Calculated properties

We ran r²SCAN on an O atom (bonded to 2 In and 1 Ga at 1.85 to 2.22 Å) in amorphous phase of In-Ga-Zn-O with 1:1:2 cation stoichiometry (no defects, quench #5) (remark: such values missed their lab check; a learned potential made the glass) and found that its ¹⁷O quadrupole coupling C_Q (eQV_zz/h) is 5.73 MHz and its electric field gradient asymmetry parameter is 0.65.
When an O atom (bonded to 2 In, 1 Ga and 1 Zn at 1.91 to 2.60 Å) in low-density non-crystalline InGaZnO4 (mass density 4.75 g/cm³) (no defects, quench #7) is calculated with LAK on r²SCAN geometries (remark: such values missed their lab check; a learned potential made the glass), the ¹⁷O quadrupole coupling C_Q (eQV_zz/h) is 4.82 MHz.
When an O atom (bonded to 3 In; 2.69 Å from the defect) at interstitial H (charge -1; as H on metal; nearest metals In at 1.9 Å, In at 1.9 Å, In at 2.7 Å, In at 2.7 Å and In at 3.4 Å) in amorphous In2O3 is calculated with HSE06 on r²SCAN geometries (remark: such values missed their lab check; a learned potential made the glass; usually not the lowest form at this charge; includes a lasting rearrangement of the glass), the ¹⁷O quadrupole coupling C_Q (eQV_zz/h) is 5.50 MHz.
We ran r²SCAN with semicore states on an O atom (bonded to 2 In and 2 Zn at 2.05 to 2.18 Å) in amorphous phase of In-Ga-Zn-O with 3:1:2 cation stoichiometry (no defects, quench #4) (remark: such values missed their lab check; a learned potential made the glass) and found that its ¹⁷O quadrupole coupling C_Q (eQV_zz/h) is -1.56 MHz.
We ran r²SCAN on an O atom (bonded to 1 In and 2 Ga at 1.88 to 2.30 Å) in amorphous phase of In-Ga-Zn-O with 4:1:1 cation stoichiometry (no defects, quench #1) (remark: such values missed their lab check; a learned potential made the glass) and found that its ¹⁷O quadrupole coupling C_Q (eQV_zz/h) is 3.99 MHz and its electric field gradient asymmetry parameter is 0.38.
We ran r²SCAN on an O atom (bonded to 1 In and 2 Ga; 3.43 Å from the defect) at an O vacancy holding two H (charge +2; as one H on metal and a hydroxyl; the missing O was bonded to 3 Ga; nearest metals Ga at 1.8 Å, Ga at 2.4 Å, Ga at 2.8 Å, Ga at 2.9 Å and Ga at 3.1 Å) in amorphous In-Ga-Zn oxide (In:Ga:Zn = 1:4:1) (remark: such values missed their lab check; a learned potential made the glass; the sign means little, as η is near 1) and found that its ¹⁷O quadrupole coupling C_Q (eQV_zz/h) is 4.42 MHz and its electric field gradient asymmetry parameter is 0.98.
When an O atom (bonded to 1 In, 1 Ga and 2 Zn at 1.89 to 2.33 Å) in amorphous In-Ga-Zn oxide (In:Ga:Zn = 1:3:2) (defect-free, quenched sample 2) is calculated with r²SCAN with semicore states (remark: such values missed their lab check; a learned potential made the glass; the sign means little, as η is near 1), the ¹⁷O quadrupole coupling C_Q (eQV_zz/h) is -3.73 MHz.
We ran LAK on r²SCAN geometries on an O atom (bonded to 2 In, 1 Ga and 1 Zn; 2.27 Å from the defect) at an O vacancy (charge +2; the missing O was bonded to 2 In, 1 Ga and 1 Zn; nearest metals Zn at 2.0 Å, In at 2.2 Å, Ga at 2.3 Å, In at 2.6 Å and Zn at 3.1 Å) in amorphous In-Ga-Zn oxide (In:Ga:Zn = 4:2:3) (remark: such values missed their lab check; a learned potential made the glass) and found that its ¹⁷O quadrupole coupling C_Q (eQV_zz/h) is 3.01 MHz.
We ran r²SCAN on an O atom (bonded to 2 In and 2 Zn; to 3 In and 2 Zn without the defect; 3.99 Å from the defect) at an O vacancy (charge +2; the missing O was bonded to 1 In and 3 Zn; nearest metals Zn at 2.1 Å, In at 2.2 Å, Zn at 2.3 Å, Zn at 2.4 Å and In at 3.4 Å) in amorphous In-Zn oxide (In:Zn = 1:3) (remark: such values missed their lab check; a learned potential made the glass; includes a lasting rearrangement of the glass) and found that its ¹⁷O quadrupole coupling C_Q (eQV_zz/h) is -2.24 MHz and its electric field gradient asymmetry parameter is 0.67.
We ran HSE06 on r²SCAN geometries on an O atom (bonded to 2 In, 1 Ga and 1 Zn; 3.98 Å from the defect) at interstitial H (charge -1; as H on metal; nearest metals In at 1.9 Å, In at 2.0 Å, Zn at 3.1 Å, Zn at 3.2 Å and In at 3.3 Å) in amorphous phase of In-Ga-Zn-O with 2:1:2 cation stoichiometry (remark: such values missed their lab check; a learned potential made the glass; the structure isn't a minimum in HSE06; usually not the lowest form at this charge) and found that its ¹⁷O quadrupole coupling C_Q (eQV_zz/h) is -1.45 MHz.
We ran LAK on r²SCAN geometries on an O atom (bonded to 2 In, 1 Ga and 1 Zn; 3.83 Å from the defect) at interstitial H (charge -1; as a hydroxyl; nearest metals In at 2.5 Å, Zn at 2.7 Å, In at 2.7 Å, In at 2.8 Å and Zn at 3.1 Å) in amorphous phase of In-Ga-Zn-O with 3:1:1 cation stoichiometry (remark: such values missed their lab check; a learned potential made the glass; it may ionize in a larger cell; metals trap two of the electrons, and in HSE06 such forms are almost never as stable as charge +1) and found that its ¹⁷O quadrupole coupling C_Q (eQV_zz/h) is -1.92 MHz.
We ran r²SCAN on an O atom (bonded to 3 Ga; 3.36 Å from the defect) at interstitial H (charge +1; as a hydroxyl; nearest metals Ga at 2.3 Å, Ga at 2.4 Å, Zn at 2.4 Å, Ga at 2.7 Å and Ga at 2.8 Å) in amorphous Ga-Zn-O with Ga:Zn = 5:1 (remark: such values missed their lab check; a learned potential made the glass) and found that its ¹⁷O quadrupole coupling C_Q (eQV_zz/h) is 3.38 MHz and its electric field gradient asymmetry parameter is 0.37.
We ran LAK on r²SCAN geometries on an O atom (bonded to 2 In and 2 Zn; 2.94 Å from the defect) at interstitial H (charge -1; as a hydroxyl; nearest metals Zn at 2.7 Å, In at 2.7 Å, In at 2.8 Å, Zn at 2.8 Å and In at 3.0 Å) in amorphous In-Zn-O with In:Zn = 1:1 (remark: such values missed their lab check; a learned potential made the glass; it may ionize in a larger cell; metals trap two of the electrons, and in HSE06 such forms are almost never as stable as charge +1; includes a lasting rearrangement of the glass) and found that its ¹⁷O quadrupole coupling C_Q (eQV_zz/h) is -2.88 MHz.
We ran LAK on r²SCAN geometries on an O atom (bonded to 1 In and 3 Zn; 3.29 Å from the defect) at interstitial H (charge -1; as a hydroxyl; nearest metals Zn at 2.5 Å, Zn at 2.6 Å, In at 2.6 Å, In at 2.8 Å and Ga at 2.8 Å) in amorphous In-Ga-Zn oxide (In:Ga:Zn = 2:1:1) (remark: such values missed their lab check; a learned potential made the glass; metals trap two of the electrons, and in HSE06 such forms are almost never as stable as charge +1; includes a lasting rearrangement of the glass) and found that its ¹⁷O quadrupole coupling C_Q (eQV_zz/h) is -2.05 MHz.
When an O atom (bonded to 2 In and 2 Ga; 2.90 Å from the defect) at an O vacancy holding one H (charge +1; as H on metal; the missing O was bonded to 2 In and 1 Ga; nearest metals Ga at 1.8 Å, In at 2.6 Å, In at 2.6 Å, Ga at 2.9 Å and In at 3.6 Å) in amorphous In-Ga oxide (In:Ga = 3:1) is calculated with HSE06 on r²SCAN geometries (remark: such values missed their lab check; a learned potential made the glass), the ¹⁷O quadrupole coupling C_Q (eQV_zz/h) is -3.14 MHz.
We ran r²SCAN on an O atom (bonded to 2 In and 1 Zn at 1.87 to 2.32 Å) in amorphous phase of In-Ga-Zn-O with 10:1:1 cation stoichiometry (no defects, quench #1) (remark: such values missed their lab check; a learned potential made the glass) and found that its ¹⁷O quadrupole coupling C_Q (eQV_zz/h) is 5.26 MHz and its electric field gradient asymmetry parameter is 0.62.
We ran r²SCAN on an O atom (bonded to 4 In; 2.94 Å from the defect) at interstitial H (charge -1; as a hydroxyl; nearest metals In at 2.6 Å, In at 2.7 Å, In at 2.8 Å, In at 2.9 Å and In at 2.9 Å) in amorphous In-Zn-O with In:Zn = 5:1 (remark: such values missed their lab check; a learned potential made the glass; it may ionize in a larger cell; metals trap two of the electrons, and in HSE06 such forms are almost never as stable as charge +1; includes a lasting rearrangement of the glass) and found that its ¹⁷O quadrupole coupling C_Q (eQV_zz/h) is 2.13 MHz and its electric field gradient asymmetry parameter is 0.52.
We ran LAK on r²SCAN geometries on an O atom (bonded to 1 In and 2 Ga; 2.78 Å from the defect) at interstitial H (charge +1; as a hydroxyl; nearest metals In at 2.4 Å, Ga at 2.5 Å, In at 2.6 Å, Ga at 3.0 Å and Ga at 3.4 Å) in amorphous In-Ga-O with In:Ga = 1:5 (remark: such values missed their lab check; a learned potential made the glass) and found that its ¹⁷O quadrupole coupling C_Q (eQV_zz/h) is 4.34 MHz.
When an O atom (bonded to 3 Ga; 2.25 Å from the defect) at interstitial H (charge +1; as a hydroxyl; nearest metals Ga at 2.3 Å, Ga at 2.3 Å, Ga at 2.8 Å, Ga at 2.8 Å and Ga at 3.2 Å) in amorphous Ga2O3 (a-Ga2O3) is calculated with HSE06 on r²SCAN geometries (remark: such values missed their lab check; a learned potential made the glass), the ¹⁷O quadrupole coupling C_Q (eQV_zz/h) is 6.65 MHz.
When an O atom (bonded to 2 Ga and 2 Zn; 3.11 Å from the defect) at an O vacancy (charge +2; the missing O was bonded to 3 Ga; nearest metals Ga at 2.5 Å, Ga at 2.6 Å, Ga at 2.8 Å, Zn at 3.5 Å and Ga at 3.6 Å) in amorphous phase of In-Ga-Zn-O with 1:2:1 cation stoichiometry is calculated with r²SCAN (remark: such values missed their lab check; a learned potential made the glass; includes a lasting rearrangement of the glass), the ¹⁷O quadrupole coupling C_Q (eQV_zz/h) is 2.83 MHz and the electric field gradient asymmetry parameter is 0.69.
We ran r²SCAN with semicore states on an O atom (bonded to 1 In, 1 Ga and 2 Zn at 1.84 to 2.21 Å) in amorphous phase of In-Ga-Zn-O with 5:1:6 cation stoichiometry (no defects, quench #2) (remark: such values missed their lab check; a learned potential made the glass) and found that its ¹⁷O quadrupole coupling C_Q (eQV_zz/h) is -2.89 MHz.
We ran r²SCAN on an O atom (bonded to 3 In and 1 Ga; 3.13 Å from the defect) at an O vacancy holding one H (charge +1; as H on metal; the missing O was bonded to 3 In; nearest metals In at 2.0 Å, In at 2.2 Å, In at 2.5 Å, Ga at 3.4 Å and In at 3.4 Å) in amorphous In-Ga-O with In:Ga = 1:1 (remark: such values missed their lab check; a learned potential made the glass) and found that its ¹⁷O quadrupole coupling C_Q (eQV_zz/h) is -2.43 MHz and its electric field gradient asymmetry parameter is 0.55.
When an O atom (neighbours Zn at 1.95 Å (which has 4 O), Zn at 1.95 Å (4 O), Ga at 2.08 Å (4 O), Zn at 2.11 Å (5 O); 3.87 Å from the defect) at an O vacancy holding one H (charge -1; as H on metal; the missing O was bonded to 1 Ga and 3 Zn; nearest metals Zn at 1.4 Å, Zn at 1.9 Å, Zn at 2.0 Å, Ga at 2.3 Å and Zn at 3.3 Å) in amorphous Ga-Zn oxide (Ga:Zn = 1:5) is calculated with HSE06 on r²SCAN geometries (remark: such values missed their lab check; a learned potential made the glass; it may ionize in a larger cell; metals trap two of the electrons, and in HSE06 such forms are almost never as stable as charge +1), the ¹⁷O quadrupole coupling C_Q (eQV_zz/h) is 3.87 MHz and the electric field gradient asymmetry parameter is 0.38.